formula & symmetry & system & theory & average outward displacement of the defect's nearest neighbors [Å] & largest displacement magnitude among host-lattice atoms [Å] \\
\hline
TaNbRu6 & P4/mmm & neutral Ru vacancy (next to 4 Nb and 8 Ru), 32-atom cell & GGA-PBEsol & -0.009 & 0.028 \\
Li$_{2}$SbNbO$_{6}$ & R3, rhombohedral & $\mathrm{V_{Nb}}$ (q = 0), 40-atom supercell & GGA-PBEsol & 0.145 & 0.399 \\
InGa$_{2}$Al$_{3}$As$_{6}$ & P1, triclinic & $\mathrm{In_{Al}}$ (q = 0) (site 3 of 3), 24-atom supercell & GGA-PBE & 0.126 & 0.169 \\
KLi$_{4}$NbO$_{5}$ & P$\bar{1}$, triclinic & $\mathrm{V_{O}}$ (q = 0) (site 4 of 5), 44-atom supercell & r²SCAN & 0.005 & 0.303 \\
lithium gallium ditelluride & P$\bar{4}$m2, tetragonal & $\mathrm{V_{Ga}}$ (q = 0), 32-atom supercell & GGA-PBEsol & -0.382 & 0.416 \\
In$_{6}$AlP$_{2}$As$_{5}$ & P1, triclinic & $\mathrm{V_{In}}$ (q = 0) (site 6 of 6), 28-atom supercell & GGA-PBEsol & -0.388 & 0.490 \\
Be12Ta & C2/m & neutral Be vacancy (12-fold site), 26-atom cell & GGA-PBEsol & 0.007 & 0.082 \\
willemite-II trisilicon tetranitride & - & $\mathrm{V_{Si}}$ (q = 0), 28-atom supercell & GGA-PBE & 0.128 & 0.159 \\
SrCu$_{4}$As$_{2}$ & R$\bar{3}$m, rhombohedral & $\mathrm{V_{Cu}}$ (q = 0) (next to 4 As and 6 Cu), 28-atom supercell & r²SCAN & -0.074 & 0.154 \\
Rb$_{3}$Bi & P6$_{3}$/mmc, hexagonal & $\mathrm{V_{Bi}}$ (q = 0), 24-atom supercell & GGA-PBE & 0.142 & 0.430 \\
TiRu$_{3}$O$_{8}$ & R$\bar{3}$, rhombohedral & $\mathrm{V_{O}}$ (q = 0) (next to 2 Ru and 1 Ti), 24-atom supercell & GGA-PBEsol & 0.084 & 0.401 \\
IrCu$_{5}$Al$_{6}$ & Pmmm, orthorhombic & $\mathrm{V_{Cu}}$ (q = 0) (next to 8 Al), 24-atom supercell & r²SCAN & -0.081 & 0.084 \\
HfZrTiN$_{3}$ & P3m1, trigonal & $\mathrm{Ti_{Hf}}$ (q = 0), 24-atom supercell & GGA-PBE & -0.017 & 0.063 \\
Si$_{4}$Ge$_{3}$C & P$\bar{4}$3m, cubic & $\mathrm{V_{C}}$ (q = 0), 64-atom supercell & GGA-PBEsol & -0.240 & 0.240 \\
ordered MoSe$_{0.5}$Te$_{1.5}$ & P3m1, trigonal & $\mathrm{V_{Mo}}$ (q = 0) (next to 3 Se and 3 Te), 24-atom supercell & rev-vdW-DF2 & -0.052 & 0.127 \\
Nb$_{2}$CN & Pmmn, orthorhombic & $\mathrm{C_{N}}$ (q = 0), 32-atom supercell & GGA-PBEsol & -0.055 & 0.071 \\
Ga$_{2}$AlP$_{2}$Sb & Imm2, orthorhombic & $\mathrm{V_{Ga}}$ (q = 0) (next to 4 P), -2.25% biaxial strain in the (001) plane ({001} in the parent tetragonal cell), 30-atom supercell & GGA-PBEsol & -0.228 & 0.237 \\
alpha-lithium aluminium oxide & - & $\mathrm{V_{O}}$ (q = 0), -0.75% biaxial strain in the (0001) plane (cubic {111}), 28-atom supercell & GGA-PBEsol & 0.007 & 0.052 \\
ScZr & P3m1, trigonal & $\mathrm{V_{Sc}}$ (q = 0) (site 2 of 5), 40-atom supercell & GGA-PBE & -0.016 & 0.117 \\
aluminum monophosphide & I$\bar{4}$m2, tetragonal & $\mathrm{V_{Al}}$ (q = 0), -2% biaxial strain in the (001) plane, 32-atom supercell & GGA-PBEsol & -0.258 & 0.336 \\
Ti$_{2}$NbCN$_{2}$ & Amm2, orthorhombic & $\mathrm{N_{C}}$ (q = 0) (next to 2 Nb and 4 Ti), 24-atom supercell & r²SCAN & 0.042 & 0.065 \\
C₂GaV & R3m & neutral vanadium-on-gallium antisite defect, 28-atom host supercell & GGA-PBEsol & -0.097 & 0.111 \\
IrCuAl2 & Pmmm & neutral Ir vacancy, under -3% of biaxial strain in the (100) plane, 32-atom cell & GGA-PBE & -0.055 & 0.106 \\
NbSe2 & P63/mmc & neutral Nb vacancy, 24-atom cell & PBE+D3(BJ) & 0.029 & 0.077 \\